First-principles data

[r²SCAN + T-matrix and Boltzmann transport] AlSb (aluminum antimonide), H at an interstitial site, defect charge -1, carrier-phonon scattering not included (remark: this method missed its lab check on dopants that give free carriers; the defect's scattering is probably a little low): lattice thermal conductivity at 300 K (1e17 defects/cm³) = 62.7 W/(m K), lattice thermal conductivity at 300 K (1e18 defects/cm³) = 61.3 W/(m K), lattice thermal conductivity at 300 K (1e19 defects/cm³) = 51.5 W/(m K), lattice thermal conductivity at 300 K (1e20 defects/cm³) = 27.4 W/(m K), lattice thermal conductivity at 300 K (1e21 defects/cm³) = 10.8 W/(m K)